DFT results

crystal; space group; system; theory; remark; isotropic ⁶⁹Ga hyperfine coupling a [MHz]; axial ⁶⁹Ga hyperfine coupling b (A∥ = a + 2b) [MHz]
wurtzite GaN; P63mc; Fe incorporated on the Ga sublattice adjacent to P incorporated on the N sublattice, charge +1, spin 2, about C3v symmetry, nucleus: Ga with 3 N at 1.92 to 1.93 Å and 1 P at 2.26 Å, 3.71 Å from the atom with the most spin, mean of 3 alike; DD-PBE0 on HSE06 geometries; "may be spin-contaminated; the isotropic part lacks core polarization"; 7.57; 1.46
β-Ga2O3; -; Ca incorporated on the Ga sublattice adjacent to Ti incorporated on the Ga sublattice, charge +1, spin 1/2, on the Ga site with 6 O at a mean 2.00 Å and the Ga site with 6 O at a mean 2.00 Å, about C1 symmetry, nucleus: Ga with 6 O at 1.94 to 2.08 Å, 4.39 Å from the atom with the most spin; r2SCAN on HSE06 geometries; "the isotropic part lacks core polarization; in a test radical the isotropic part was over 25% off the all-electron value"; -14.6; 0.82